HfTaIr6 (No. 225) was studied in DFT-HSE06, where its electronic DOS in a window of about ±0.4 eV centered on the Fermi energy equals 0.325 states/eV per atom.